DFT results

1. 4H-SiC, Mo at the Si position (MoSi), 4H polytype, quasi-cubic (k) Si site, neutral, 2 unpaired electrons, 1e20 defects/cm³, averaged over directions: r2SCAN + T-matrix and Boltzmann transport (remark: this method missed its lab check; leaves out scattering by the defect's spin or reorientation) lattice thermal conductivity κ<sub>L</sub> at room temperature for a boundary mean free path of 20 nm 25.8 W/m-K, lattice thermal conductivity κ<sub>L</sub> at room temperature for a boundary mean free path of 100 nm 55.0 W/m-K, lattice thermal conductivity κ<sub>L</sub> at room temperature for a boundary mean free path of 1000 nm 89.0 W/m-K
2. ZnInGaO4 (space group R3m), Cr on Ga's site, ordered model, charge +1, 2 unpaired electrons, no free-carrier scattering, 1e20 defects/cm³: HSE06 (partly with r2SCAN force constants) + T-matrix and Boltzmann transport (remark: the same calculation in r2SCAN missed its lab check on dopants that give free carriers; the defect's scattering is probably a little low; leaves out scattering by the defect's spin or reorientation; the real, disordered material conducts heat much less well) in-plane (⊥ c) lattice thermal conductivity at room temperature 27.0 W/m-K, c-axis lattice thermal conductivity κ<sub>L</sub> at room temperature 19.2 W/m-K